First-principles data

We ran PBEsol on a (100) slab of PbPd2Y2 (space group P4/mbm) (slab thickness = 11.6 Å) (remark: doubtful) and found that its density of states N(E) averaged over approximately EF ± 0.2 eV is 0.530 states/eV per atom. When a (10-10) slab of HfN (space group P63/mmc) (slab thickness = 5.5 Å) is calculated with PBE (remark: doubtful), the density of states N(E) averaged over approximately EF ± 0.2 eV is 0.318 states/eV per atom.